DFT results

WC-type niobium nitride(11$\bar{2}$0) (slab thickness = 8.9 Å) was studied in RPBE, where its mean density of states in a window of roughly ±0.2 eV centred on E$_F$ equals 0.551 states/eV per atom.
trigonal C$_2$SiTa (P3m1) was studied in PET-OMAD-S (machine-learned potential) (remark: without LO-TO splitting), where its top zone-centre optical mode equals 806 cm^-1.